DFT results

Formula & Space group & Case & Functional & Bulk modulus [GPa] \\
\hline
MgY$_{2}$ & No. 139 & lattice parameters set to MgLa$_{2}$ values & GGA-PBEsol & 29 \\